{"formula": "(01-1)-oriented ordered Hf0.875Zr0.125O2 surface", "sg": "P1", "xc": "DFT (r2SCAN)", "E_surf [J m-2]": 1.4}
{"formula": "(110)-oriented Ti2Ni surface", "sg": "I4/mmm", "case": "spin-restricted", "xc": "DFT (r2SCAN)", "E_surf [J m-2]": 2.1}
{"formula": "Rb6Au2Se", "sg": "Immm", "case": "(112) surface", "xc": "r2SCAN+rVV10", "remark": "perhaps lowered by a distortion", "E_surf [J m-2]": 0.2}
{"formula": "(100)-oriented Cd2ZnTe2Se surface", "sg": "Cmc2_1", "xc": "r2SCAN+rVV10", "E_surf [J m-2]": 0.4}